{"formula": "Mn2Fe2CoNi3", "sg": "P4mm, No. 99", "case": "at 5 GPa", "xc": "GGA-PBEsol", "remark": "doubtful", "net magnetic moment μ [μ_B/atom]": 0.97}
{"formula": "TiPtSi4", "sg": "Amm2", "case": "on the lattice of TiNiSi4", "xc": "GGA-PBEsol", "density of states N(E) averaged over approximately E_F ± 0.2 eV [states/eV per atom]": 0.563}
{"formula": "CsFeZn3F9", "sg": "P-6c2, No. 188", "xc": "PBE+U", "atomic volume [Å³/atom]": 19.8}
{"formula": "PtPdSe4", "sg": "P21/c, No. 14", "case": "+1% biaxial strain in the (001) plane", "xc": "HSE", "theoretical minimum vertical band gap [eV]": 1.343}